Within HSE06 ΔSCF on r2SCAN geometries, an amorphous multicomponent oxide with In, Ga and Zn cations in a mole ratio of 1:1:4 (no defects, quench #5) (remark: such values missed their lab check; a learned potential made the glass) is found to have a change in the mean binding-energy difference O 1s less In 3d (relative to crystalline In2O3) of 0.11 eV, a change in the mean binding-energy difference O 1s less Ga 2p (relative to crystalline β-Ga2O3) of -0.15 eV and a change in the mean binding-energy difference O 1s less Zn 2p (relative to crystalline ZnO) of -0.25 eV.